Calculated properties

Si_3≡Si• defect near the interface of the La-doped HfO₂/SiO₂/Si(001) stack, 0.7 Å into the Si from interface 4, the lower (001) face of Si against SiO2
functional: HISS
remark: one site in one model; the same calculation in HSE06 failed its lab check
energy of the +1/0 charge transition level above the valence-band maximum of silicon: 0.24 eV
energy of the 0/-1 charge transition level above the valence-band maximum of silicon: 1.38 eV

interstitial H near the interface of SiO2 on Si(001) under 1.5% biaxial compression, 0.5 Å into the amorphous SiO2 from interface 1, bonded to 1 Si at charge +1, bonded to 1 Si at charge -1
functional: HISS
remark: one site in one model; one charge is only metastable; a lower state of another sort isn't counted; the same calculation in HSE06 missed its lab check
energy of the +1/-1 charge transition level above the valence-band maximum of silicon: 1.63 eV